Relaxed structures from a DFT study of a Ge dangling bond (backed by three Ge) near the interface of GeO2 on Ge(001)

They can include metastable forms and reference structures, such as a clean host or a free molecule. Learned potentials proposed many of the starting structures, and made any amorphous part.

A reaction's end (Ge124H6O63, charge -1, net moment 1 μB), relaxed in HSE06:
193
Lattice="11.3532 0 0 0 11.3532 0 0.4811 -0.3806 28.5721" pbc="T T T"
H 4.346 9.297 0.102
O 5 4.84 0.163
O 5.782 0.539 0.572
O 8.581 8.222 0.825
O 3.156 2.825 0.864
H 11.145 5.402 1.02
Ge 7.185 1.341 1.327
Ge 2.018 7.416 1.271
Ge 9.77 9.455 1.345
Ge 1.977 1.643 1.484
Ge 10.177 4.34 1.545
Ge 3.846 9.148 1.526
Ge 4.267 4.027 1.554
Ge 7.455 7.108 1.691
Ge 0.201 8.373 2.676
Ge 3.067 11.171 2.73
Ge 8.599 11.18 2.664
Ge 0.177 2.738 2.779
Ge 2.923 5.636 2.772
Ge 5.906 2.772 2.851
Ge 5.736 8.354 2.878
Ge 8.745 5.582 3.043
Ge 10.065 1.247 4.107
Ge 4.484 1.248 4.188
Ge 1.548 4.186 4.217
Ge 1.525 9.868 4.161
Ge 7.189 9.851 4.192
Ge 7.258 4.153 4.332
Ge 4.395 6.899 4.292
Ge 10.218 7.036 4.287
Ge 3.027 2.724 5.549
Ge 8.715 2.682 5.613
Ge 2.965 8.419 5.588
Ge 8.682 8.456 5.581
Ge 0.119 11.25 5.601
Ge 5.818 5.539 5.724
Ge 0.206 5.579 5.706
Ge 5.862 11.253 5.678
Ge 1.573 1.33 6.981
Ge 10.106 4.133 7.046
Ge 7.275 7.022 7.021
Ge 4.405 9.817 7.029
Ge 7.294 1.308 7.075
Ge 4.397 4.1 7.085
Ge 1.615 7.005 7.09
Ge 10.072 9.843 7.058
Ge 2.985 -0.088 8.404
Ge 0.194 2.734 8.45
Ge 8.68 5.588 8.419
Ge 5.85 8.417 8.45
Ge 8.692 -0.096 8.506
Ge 5.859 2.719 8.473
Ge 3.025 5.575 8.494
Ge 0.158 8.418 8.458
Ge 7.273 4.185 9.847
Ge 1.6 9.841 9.843
Ge 4.404 1.302 9.854
Ge 10.139 1.326 9.895
Ge 1.589 4.149 9.9
Ge 4.458 6.997 9.895
Ge 10.087 6.985 9.869
Ge 7.247 9.835 9.902
Ge 8.723 2.808 11.249
Ge 0.212 -0.116 11.282
Ge 5.789 -0.106 11.289
Ge 3.031 2.728 11.306
Ge 5.862 5.56 11.299
Ge 11.512 5.581 11.287
Ge 8.677 8.405 11.302
Ge 3.039 8.457 11.269
Ge 7.218 1.411 12.569
Ge 1.605 7.025 12.642
Ge 1.641 1.266 12.724
Ge 4.435 4.164 12.739
Ge 10.119 4.176 12.749
Ge 7.248 6.984 12.727
Ge 10.143 9.821 12.688
Ge 4.395 9.851 12.782
Ge 8.642 -0.015 13.881
Ge 5.869 2.735 14.137
Ge 11.589 2.702 14.082
Ge 2.981 5.62 14.085
Ge 0.248 8.402 14.127
Ge 5.8 8.384 14.147
Ge 8.696 5.622 14.158
Ge 3.01 -0.096 14.281
Ge 7.331 9.882 15.307
Ge 10.078 1.267 15.367
Ge 1.642 4.135 15.493
Ge 7.274 4.183 15.554
Ge 4.291 7.037 15.615
Ge 10.196 6.982 15.562
Ge 4.539 1.286 15.653
Ge 1.569 9.793 15.725
Ge 9.187 8.969 16.559
Ge 10.905 10.79 16.723
Ge 8.958 2.901 16.776
Ge 6.04 -0.211 16.898
Ge 3.358 3.059 16.91
Ge 11.362 5.278 16.886
Ge 5.658 5.471 16.872
O 10.112 4.106 17.311
Ge 2.962 8.41 17.27
O 4.509 4.276 17.518
H 6.925 0.625 17.82
H 0.601 5.644 18.227
O 6.422 6.42 18.171
O 8.427 8.843 18.168
O 8.454 2.168 18.315
O 10.824 0.166 18.356
O 2.562 2.472 18.381
Ge 4.714 9.729 18.377
O 2.106 7.44 18.564
O 10.686 7.505 19.317
O 3.973 11.069 19.264
O 6.738 3.893 19.565
O 5.527 8.729 19.604
Ge 6.378 7.216 19.724
Ge 9.209 8.405 19.655
O 1.112 9.728 19.663
Ge 8.239 3.008 19.816
Ge 0.966 7.997 19.777
Ge 11.095 10.787 19.903
Ge 2.622 2.959 20.048
O 9.629 3.978 20.18
O 3.847 4.169 20.296
O 1.118 3.727 20.438
O 7.973 7.471 20.43
O 9.735 9.845 20.501
Ge 5.507 4.413 20.709
Ge 3.98 0.222 20.916
O 5.653 6.136 20.906
O 11.546 0.689 20.983
O 2.898 1.571 21.058
O 8.023 1.906 21.148
Ge 10.965 3.871 21.289
O 5.598 0.698 21.355
O 1.222 7.583 21.451
O 3.508 10.232 21.907
Ge 6.567 1.921 22.114
O 10.907 5.404 22.064
O 5.883 3.53 22.168
O 10.703 2.717 22.559
O 5.673 8.409 22.584
Ge 11.273 1.077 22.657
Ge 0.418 6.72 22.753
Ge 4.418 9.492 23.19
O 10.11 -0.031 23.267
O 10.438 7.526 23.595
O 1.327 0.995 23.681
O 3.401 2.884 23.66
O 7.691 6.416 23.671
O 6.954 1.545 23.751
O 1.714 6.245 23.819
Ge 6.104 7.161 23.757
O 4.664 6.131 23.931
H 3.918 3.583 24.068
O 3.232 8.606 24.11
O 5.033 10.812 24.149
Ge 3.176 6.912 24.527
Ge 2.099 2.248 24.62
Ge 9.219 6.701 24.578
O 7.918 10.387 24.59
Ge 6.552 0.114 24.653
Ge 9.518 -0.274 24.898
O 0.941 3.514 24.892
O 9.996 5.214 25.065
O 6.022 8.192 25.174
O 10.413 9.787 25.62
H 9.492 0.998 25.718
Ge 11.177 4.286 25.967
O 8.709 7.597 26
O 2.788 1.545 26.056
O 3.053 6.623 26.238
O 6.404 0.66 26.3
O 1.645 10.267 26.448
Ge 7.08 7.986 26.529
O 10.32 2.995 26.785
O 0.498 7.75 26.828
Ge 11.524 9.449 26.892
Ge 2.644 0.167 27.1
O 0.768 5.113 27.179
O 6.396 6.597 27.309
Ge 1.708 6.598 27.4
O 4.181 10.754 27.432
O 6.895 9.446 27.464
Ge 5.916 10.914 27.556
O 8.094 4.335 27.695
Ge 9.335 3.21 28.232
O 1.8 0.643 28.544
Ge 6.941 5.409 28.477
O 10.861 9.869 28.452
O 8.591 1.643 28.551

A reaction's end (Ge124H6O63, charge -1, net moment 1 μB), relaxed in HSE06:
193
Lattice="11.3532 0 0 0 11.3532 0 0.4811 -0.3806 28.5721" pbc="T T T"
O 1.376 0.957 0.041
O 8.115 2.042 0.011
O 5.036 4.833 0.18
O 5.793 0.56 0.55
O 8.621 8.228 0.836
O 3.169 2.841 0.877
H 11.195 5.4 1.017
H 2.975 8.353 1.042
Ge 1.817 7.22 1.211
Ge 4.36 9.641 1.247
Ge 7.189 1.351 1.349
Ge 9.782 9.481 1.36
Ge 2.046 1.619 1.535
Ge 10.223 4.34 1.545
Ge 4.292 4.029 1.567
Ge 7.471 7.155 1.727
Ge 0.208 8.4 2.689
Ge 8.623 11.205 2.687
Ge 0.224 2.741 2.787
Ge 2.951 5.64 2.776
Ge 3.2 11.198 2.794
Ge 5.927 2.79 2.88
Ge 5.795 8.493 2.885
Ge 8.781 5.6 3.035
Ge 10.096 1.275 4.118
Ge 1.595 9.886 4.139
Ge 1.581 4.201 4.235
Ge 4.424 6.987 4.234
Ge 4.515 1.309 4.264
Ge 7.295 4.179 4.336
Ge 10.241 7.054 4.303
Ge 7.265 9.877 4.258
Ge 8.741 2.704 5.627
Ge 3.058 2.775 5.607
Ge 2.995 8.443 5.592
Ge 8.741 8.478 5.633
Ge 0.158 11.258 5.589
Ge 5.906 -0.069 5.711
Ge 0.238 5.602 5.714
Ge 5.835 5.589 5.687
Ge 1.595 1.345 6.991
Ge 7.295 7.041 7.027
Ge 4.435 9.839 7.038
Ge 7.33 1.337 7.104
Ge 4.442 4.16 7.098
Ge 10.134 4.155 7.055
Ge 1.649 7.028 7.097
Ge 10.13 9.872 7.084
Ge 3.009 -0.072 8.414
Ge 8.698 5.604 8.425
Ge 8.725 -0.077 8.525
Ge 0.214 2.748 8.46
Ge 5.886 2.75 8.486
Ge 3.051 5.603 8.513
Ge 0.197 8.434 8.478
Ge 5.874 8.435 8.46
Ge 4.425 1.325 9.857
Ge 10.164 1.345 9.912
Ge 1.612 4.164 9.906
Ge 7.3 4.205 9.863
Ge 4.483 7.021 9.911
Ge 10.107 7.002 9.873
Ge 1.631 9.858 9.861
Ge 7.272 9.852 9.911
Ge 0.232 -0.104 11.297
Ge 5.804 -0.092 11.291
Ge 3.047 2.74 11.313
Ge 8.74 2.819 11.263
Ge 5.882 5.576 11.313
Ge 11.525 5.59 11.291
Ge 8.695 8.416 11.308
Ge 3.059 8.47 11.288
Ge 7.231 1.42 12.575
Ge 1.617 7.034 12.648
Ge 1.659 1.278 12.733
Ge 4.45 4.175 12.745
Ge 7.268 6.998 12.737
Ge 10.157 9.83 12.696
Ge 10.135 4.187 12.758
Ge 4.413 9.866 12.791
Ge 8.649 -0.01 13.888
Ge 0.247 2.708 14.089
Ge 5.879 2.74 14.143
Ge 2.989 5.624 14.09
Ge 0.257 8.407 14.136
Ge 8.709 5.63 14.166
Ge 5.812 8.392 14.155
Ge 3.02 -0.091 14.292
Ge 7.336 9.889 15.318
Ge 10.087 1.271 15.369
Ge 1.651 4.14 15.5
Ge 7.282 4.19 15.556
Ge 4.3 7.042 15.617
Ge 10.207 6.985 15.574
Ge 4.552 1.288 15.659
Ge 1.577 9.799 15.733
Ge 9.192 8.971 16.564
Ge 10.909 10.792 16.726
Ge 8.958 2.9 16.774
Ge 6.039 -0.214 16.915
Ge 3.365 3.057 16.909
Ge 11.368 5.274 16.898
Ge 5.661 5.472 16.874
O 10.117 4.099 17.31
Ge 2.962 8.403 17.267
O 4.511 4.277 17.516
H 6.919 0.617 17.845
H 0.604 5.621 18.245
O 6.424 6.418 18.175
O 8.424 8.845 18.169
O 8.44 2.163 18.306
O 10.822 0.167 18.358
O 2.571 2.459 18.375
Ge 4.701 9.724 18.384
O 2.102 7.418 18.548
O 10.673 7.489 19.302
O 3.948 11.056 19.273
O 6.719 3.885 19.557
O 5.518 8.725 19.607
O 1.108 9.705 19.625
Ge 6.372 7.213 19.728
Ge 9.204 8.397 19.653
Ge 8.216 2.995 19.81
Ge 0.956 7.976 19.756
Ge 11.103 10.771 19.895
Ge 2.616 2.956 20.04
O 9.611 3.957 20.17
O 3.827 4.182 20.285
O 1.1 3.708 20.413
O 7.966 7.471 20.433
O 9.744 9.832 20.499
Ge 5.489 4.408 20.701
Ge 3.958 0.211 20.924
O 5.646 6.13 20.907
O 11.582 0.653 20.984
O 2.904 1.583 21.066
O 7.995 1.893 21.14
Ge 10.951 3.845 21.273
O 5.582 0.669 21.359
O 1.202 7.571 21.434
O 3.463 10.231 21.919
O 10.889 5.382 22.037
Ge 6.54 1.907 22.108
O 5.852 3.514 22.155
O 10.693 2.682 22.535
O 5.617 8.403 22.584
Ge 11.287 1.05 22.652
Ge 0.388 6.704 22.728
Ge 4.37 9.486 23.202
O 10.126 -0.064 23.256
O 7.641 6.403 23.622
O 10.4 7.502 23.564
O 1.341 0.976 23.676
O 3.397 2.875 23.704
Ge 6.058 7.15 23.745
O 6.915 1.544 23.75
O 1.675 6.23 23.802
O 4.622 6.117 23.927
H 3.923 3.554 24.135
O 3.193 8.591 24.128
O 4.996 10.805 24.153
Ge 9.171 6.666 24.525
Ge 3.132 6.891 24.522
O 7.889 10.378 24.528
Ge 6.523 0.102 24.643
Ge 2.078 2.235 24.636
O 0.887 3.483 24.848
Ge 9.48 -0.28 24.871
O 9.913 5.147 24.969
O 5.996 8.164 25.174
O 10.344 9.79 25.645
H 9.433 1.006 25.669
Ge 11.085 4.236 25.894
O 8.689 7.547 25.961
O 2.717 1.576 26.114
O 2.981 6.561 26.227
O 6.407 0.634 26.296
O 1.594 10.306 26.429
Ge 7.076 7.965 26.515
O 10.255 2.953 26.749
O 0.464 7.763 26.773
Ge 11.494 9.461 26.882
Ge 2.631 0.157 27.115
O 0.625 5.097 27.115
Ge 1.598 6.545 27.342
O 6.393 6.601 27.337
O 4.176 10.722 27.347
O 6.948 9.445 27.425
Ge 5.912 10.876 27.544
O 8.136 4.382 27.742
Ge 9.351 3.215 28.241
Ge 6.959 5.436 28.519
O 10.879 9.874 28.461
